First-principles data

compound & space group & system & theory & remark & result \\
\hline
α-cristobalite SiO$_{2}$(101) slab with single (Q3) silanols at a coverage of 4.9 nm⁻² & - & N atom (in C7H13HfN2; bonded to 2 H and Hf; accepting an H bond from O) of the adsorbed product of the step O-Hf(C5H5)(NMe2)2* + NH3 → O-Hf(C5H5)(NH2)(NMe2)* + HNMe2 (earlier: HfCp(NMe2)3 binds at O-H and loses NMe2 as HNMe2), coverage 0.61 per nm² & r2SCAN ΔSCF on r2SCAN+rVV10 geometries & not checked against measurements; the product may have lower forms & core-level N 1s binding-energy shift (relative to N bonded to 3 H in gaseous NH3) -1.72 eV; initial-state part of the N 1s shift (relative to N bonded to 3 H in gaseous NH3) 0.64 eV; final-state (screening) part of the N 1s shift (relative to N bonded to 3 H in gaseous NH3) -2.36 eV \\
Si(100)-(2×1) with every dimer capped by one OH and one H, the OH groups aligned on one side of the row & - & N atom (bonded to 2 C and Ta; N-C 1.45 Å, N-Ta 2.06 Å; one of 4 alike) of intact adsorbed Ta(NMe2)5, coverage 0.85 per nm² & PBEsol ΔSCF on r2SCAN+rVV10 geometries & not checked against measurements & core-level N 1s binding-energy shift (relative to N bonded to 2 C and Ta in gaseous Ta(NMe2)5, 1.44, 1.45 and 2.03 Å from its heavy neighbours) -0.80 eV \\
aluminium nitride (AlN) & - & silicon on the aluminum site (Si$_{\mathrm{Al}}$), charge +1, atom: N with 1 Si at 1.78 Å and 3 Al at 1.94 to 1.95 Å, 1.8 Å from the defect & HSE06 ΔSCF on r2SCAN geometries & such values missed their lab check & core-level N 1s binding-energy shift (relative to the perfect crystal) 1.24 eV \\
β-Si3N4(0001) with 6.0 NH2 and 6.0 NH per nm² & - & N atom (in C6H23HfN6Ti; bonded to H, Ti and Hf; donating an H bond to N) of the adsorbed product of the step Hf-N-H* + Ti(NMe2)4 → Hf-N-Ti(NMe2)3* + HNMe2 (earlier: HfCl4 binds at N-H and loses Cl as HCl, then NH3 replaces the grafted group's Cl with NH2, releasing HCl (three times)), coverage 0.67 per nm² & HSE06 ΔSCF on r2SCAN+rVV10 geometries & not checked against measurements; the product may have lower forms & core-level N 1s binding-energy shift (relative to N bonded to 2 C and Ti in gaseous Ti(NMe2)4) -3.51 eV \\
hydroxylated wurtzite ZnO(0001), with 5.6 bridging OH per nm² & - & N atom (in C6H18N3Sn; bonded to 2 C and Sn) of the adsorbed product of the step O-H* + Sn(NMe2)4 → O-Sn(NMe2)3* + HNMe2, coverage 0.92 per nm² & HSE06 ΔSCF on r2SCAN+rVV10 geometries & not checked against measurements; the slab has an unscreened polarization field; the product may have lower forms & core-level N 1s binding-energy shift (relative to N bonded to 2 C and Sn in gaseous Sn(NMe2)4) -2.31 eV \\
W(110) (clean surface) & - & N atom (bonded to 2 C and Hf, and to W of the surface; one of 3 alike) of intact adsorbed Hf(NMe2)4, coverage 0.88 per nm² & PBEsol ΔSCF on r2SCAN+rVV10 geometries & not checked against measurements; at best metastable, as a reacted form is lower & core-level N 1s binding-energy shift (relative to N bonded to 2 C and Hf in gaseous Hf(NMe2)4, after adding the adsorbate-free surface's work function) 0.66 eV \\
pristine surface of amorphous InGaZnO$_{4}$ & - & N atom (bonded to 2 C and Si, and to In of the surface) of intact adsorbed SiH3(NiPr2), coverage 0.86 per nm² & HSE06 ΔSCF on r2SCAN+rVV10 geometries & not checked against measurements; one small patch, and a learned potential made the glass; partly dissociated, with a bond stretched by over 18%; at best metastable, as a reacted form is lower; a bond of the surface opens & core-level N 1s binding-energy shift (relative to N bonded to 2 C and Si in gaseous SiH3(NiPr2)) 1.09 eV \\
Al$_{0.25}$Ga$_{0.75}$N with Si$_{3}$N$_{4}$ films on its polar faces & - & N atom (bonded to 2 Al at 1.89 to 1.92 Å and 2 Ga at 1.94 to 1.96 Å; 1.9 Å from the defect's centre; 1.3 Å into the Al0.25Ga0.75N from the interface at the metal face (0001) of Al0.25Ga0.75N) at an Al dangling bond (backed by three N) (charge 0; spin moment 1 μB; 0.7 Å into the Al0.25Ga0.75N from the interface at the metal face (0001) of Al0.25Ga0.75N) in a stack & PBEsol ΔSCF on HSE06 geometries & atoms' shifts narrowly missed their lab check; one small model of the interface; the mean of any spin-split line & core-level N 1s binding-energy shift (relative to the mean line inside the Al0.25Ga0.75N without the defect) -0.16 eV \\
gallium(III) nitride (GaN) & - & vacancy-tin pair (V$_{\mathrm{N}}$–Sn$_{\mathrm{Ga}}$), charge +2, atom: N with 3 Ga at 1.96 to 1.97 Å and 1 Sn at 2.10 Å, 2.1 Å from the defect & HSE06 ΔSCF on r2SCAN geometries & such values missed their lab check & core-level N 1s binding-energy shift (relative to the perfect crystal) 0.83 eV \\
clean NiSi(010) (Pnma setting, b the shortest axis) & - & N atom (bonded to 2 C and Si; one of 2 alike) of intact adsorbed SiH(NMe2)3, coverage 0.89 per nm² & r2SCAN ΔSCF on r2SCAN+rVV10 geometries & not checked against measurements; the thin slab distorts; the surface is metastable, as it has a lower form; at best metastable, as a reacted form is lower; the hole is probably overscreened in this small cell & core-level N 1s binding-energy shift (relative to N bonded to 2 C and Si in gaseous SiH(NMe2)3, after adding the adsorbate-free surface's work function) -0.19 eV; final-state (screening) part of the N 1s shift (relative to N bonded to 2 C and Si in gaseous SiH(NMe2)3, after adding the adsorbate-free surface's work function) -1.72 eV \\
Rh(111) (clean surface) & - & N atom (bonded to 3 C, and to Rh of the surface) of intact adsorbed NMe3, coverage 1.01 per nm² & PBEsol ΔSCF on r2SCAN+rVV10 geometries & not checked against measurements & core-level N 1s binding-energy shift (relative to N bonded to 3 C in gaseous NMe3, after adding the adsorbate-free surface's work function) 0.54 eV \\
hydroxylated bixbyite In2O3(111), with 3.4 bridging OH per nm² & - & N atom (in C9H24HfN3; bonded to 2 C and Hf; accepting an H bond from O) of the adsorbed product of the step O-H* + Hf(NEtMe)4 → O-Hf(NEtMe)3* + HNEtMe, coverage 0.56 per nm² & r2SCAN ΔSCF on r2SCAN+rVV10 geometries & not checked against measurements; the product may have lower forms; less sure, as electrons probably drifted into a level that the hole pulls down & core-level N 1s binding-energy shift (relative to N bonded to 2 C and Hf in gaseous Hf(NEtMe)4) -0.89 eV; final-state (screening) part of the N 1s shift (relative to N bonded to 2 C and Hf in gaseous Hf(NEtMe)4) -0.86 eV \\
epitaxial Al$_{0.5}$Ga$_{0.5}$N constrained to the in-plane lattice of its GaN(0001) substrate & - & N atom (bonded to 2 Al at 1.91 Å and 2 Ga at 1.96 to 1.97 Å; 6.1 Å into the Al0.5Ga0.5N from the interface at the Ga face (0001) of GaN) in a stack & r2SCAN ΔSCF on HSE06 geometries & atoms' shifts narrowly missed their lab check; one small model of the interface; the alloy is an ordered stand-in; includes this model's interface dipole & core-level N 1s binding-energy shift (relative to the mean line inside the GaN) -0.05 eV \\
hydroxylated α-Al$_{2}$O$_{3}$(0001) surface with 15.3 bridging OH groups per nm² & - & N atom (in C9H24HfN3; bonded to 2 C and Hf; one of 3 alike) of the adsorbed product of the step O-H* + Hf(NEtMe)4 → O-Hf(NEtMe)3* + HNEtMe, coverage 0.73 per nm² & HSE06 ΔSCF on r2SCAN+rVV10 geometries & not checked against measurements; the product may have lower forms & core-level N 1s binding-energy shift (relative to N bonded to 2 C and Hf in gaseous Hf(NEtMe)4) -1.59 eV \\
Si2N2O & Cmc21 & Sb on Si's site, charge +1, atom: N with 2 Si at 1.73 to 1.74 Å and 1 Sb at 1.92 Å, 1.9 Å from the defect & HSE06 ΔSCF on r2SCAN geometries & such values missed their lab check & core-level N 1s binding-energy shift (relative to the perfect crystal) 1.30 eV \\
hydroxylated monoclinic HfO$_{2}$(-111) surface (2.3 terminal OH/nm², 2.3 bridging OH/nm²) & - & N atom (bonded to H, C and N; donating an H bond to O) of intact adsorbed 1,2,4-triazole, coverage 0.76 per nm² & HSE06 ΔSCF on r2SCAN+rVV10 geometries & not checked against measurements & core-level N 1s binding-energy shift (relative to N bonded to H, C and N in gaseous triazole) -1.08 eV \\